Calculated properties

HSE06 predicts that nitrogen vacancy near the SiO2/GaN(1-100) interface (0.5 Å into GaN from interface no. 1, site having 3 Ga and 1 Si atoms as bonding partners) (remark: one site in one model; the carrier is trapped on other atoms nearby; this method missed its lab check) has an isotropic 69Ga hyperfine splitting constant of the atom bearing the most spin density, in the 0 charge state of 3633.2 MHz.